DFT (PBEsol) gives W₃MoO₁₂ (Pmm2, no. 25) (biaxially strained by +0.5% in the (010) plane) an energy relative to the unstrained cell of 0.391 meV/atom and a mean in-plane stress, positive in tension of 1.162 GPa.
PET-OMAD-S+D3(BJ) (machine-learned potential) predicts that AgAlGeS4 (I-4) (+1% uniaxial strain along [001]) has an energy relative to the unstrained cell of 0.218 meV/atom and a uniaxial stress, positive in tension of 0.331 GPa.